First-principles data

Compound & Space group & Functional & Result \\
\hline
Cs$_{3}$Sn$_{2}$Br$_{5}$Cl$_{2}$ & I4/mmm, no. 139 & r2SCAN+rVV10 & average QTAIM charge of Cs 0.88 e; average QTAIM charge of Sn 1.20 e; average QTAIM charge of Br -0.70 e; average QTAIM charge of Cl -0.78 e \\
AlTi$_{2}$V$_{2}$N$_{3}$ & P6$_{3}$/mmc, no. 194 & DFT-r2SCAN & average QTAIM charge of Al -0.26 e; average QTAIM charge of Ti 1.82 e; average QTAIM charge of V 1.00 e; average QTAIM charge of N -1.79 e \\
Nb$_{2}$WSe$_{2}$S$_{4}$ & Cm, no. 8 & r2SCAN+rVV10 & average QTAIM charge of Nb 1.65 e; average QTAIM charge of W 1.37 e; average QTAIM charge of Se -0.64 e; average QTAIM charge of S -0.85 e \\
CaIn$_{2}$N$_{2}$ & R$\bar{3}$m, no. 166 & DFT-r2SCAN & average QTAIM charge of Ca 1.47 e; average QTAIM charge of In 0.94 e; average QTAIM charge of N -1.67 e \\